[CCSD(T)//ωB97X-D3(BJ)] gaseous RuOF, name: fluorooxoruthenium (remark: not checked against measurements; a ground state's spin is unsure): vertical ionization energy = 9.12 eV, adiabatic ionization energy = 9.13 eV, vertical electron affinity = 2.02 eV, adiabatic electron affinity = 1.89 eV
[PBE0-D3(BJ)//ωB97X-D3(BJ)] gaseous TaS2, name: tantalum disulfide (remark: not checked against measurements): vertical ionization energy = 8.37 eV, adiabatic ionization energy = 8.32 eV, vertical electron affinity = 2.24 eV, adiabatic electron affinity = 2.29 eV, anion vertical detachment energy = 2.51 eV
[ωB97M-V//ωB97X-D3(BJ)] gaseous ZnF(acac), name: (acetylacetonato)fluorozinc (remark: not checked against measurements): vertical ionization energy = 9.27 eV, adiabatic ionization energy = 8.81 eV, vertical electron affinity = 0.15 eV, adiabatic electron affinity = 0.50 eV, anion vertical detachment energy = 0.80 eV
[PBE0-D3(BJ)//ωB97X-D3(BJ)] gaseous CoH(CO), name: carbonylhydridocobalt (remark: not checked against measurements): vertical ionization energy = 8.75 eV, vertical electron affinity = 0.78 eV